BaCuAs (space group #194), neutral V<sub>Ba</sub>, 24-atom cell, from the pure elements
functional: SG4
remark: doubtful: it includes the strain energy of another functional's geometry
formation energy: 3.83 eV

Li<sub>2</sub>ScMnSe<sub>4</sub> (space group #10), neutral V<sub>Mn</sub>, 32-atom cell, from the pure elements
functional: PET-OMat-S (machine-learned potential)
formation energy: 1.58 eV

TaNb14Mo (space group P4/mmm), neutral Nb vacancy (site 1 of 5), 32-atom cell, from the pure elements
functional: GGA-PBEsol
formation energy: 3.02 eV

Zr<sub>5</sub>TiN<sub>6</sub> (space group #164), neutral N<sub>i</sub>, 36-atom cell, from the pure elements
functional: PET-OMAD-S (machine-learned potential)
formation energy: 3.19 eV

Pd<sub>3</sub>Cu<sub>3</sub>Ga<sub>2</sub> (space group #47), neutral Pd<sub>Ga</sub>, 32-atom cell, from the pure elements
functional: SevenNet-0 (machine-learned potential)
formation energy: 0.75 eV

Zr<sub>4</sub>O (space group #148), neutral O<sub>i</sub>, 30-atom cell, Zr-rich
functional: r2SCAN meta-GGA
formation energy: 0.36 eV

Sc<sub>3</sub>RuAg<sub>2</sub> (space group #123), neutral V<sub>Sc</sub> (14-fold site), 24-atom cell, from the pure elements
functional: SG4
remark: doubtful: it includes the strain energy of another functional's geometry
formation energy: 2.14 eV

SrPdSb (space group P63/mmc), neutral Sb interstitial, 24-atom cell, from the pure elements
functional: GGA-PBEsol
remark: doubtful
formation energy: 0.77 eV

Fe<sub>2</sub>Pt<sub>2</sub>PdNi<sub>3</sub> (space group #99), neutral V<sub>Fe</sub> (next to 4 Ni, 4 Pd and 4 Pt), 32-atom cell, from the pure elements
functional: SOGGA
remark: doubtful: it includes the strain energy of another functional's geometry
formation energy: 1.58 eV

Mg<sub>2</sub>ScGe (space group #123), neutral V<sub>Sc</sub>, 32-atom cell, from the pure elements
functional: r2SCAN meta-GGA
formation energy: 1.31 eV

ordered Si<sub>0.5</sub>Ge<sub>0.5</sub> (space group #146), neutral V<sub>Ge</sub> (next to 4 Si), 32-atom cell, Si-rich
functional: r2SCAN+SOC
remark: doubtful: it includes the strain energy of another functional's geometry
formation energy: 2.15 eV

Ti<sub>3</sub>NbGe<sub>8</sub> (space group #21), neutral Ge<sub>Ti</sub> (site 1 of 2), 24-atom cell, from the pure elements
functional: HSE06 hybrid DFT
remark: doubtful: it includes the strain energy of another functional's geometry
formation energy: 4.38 eV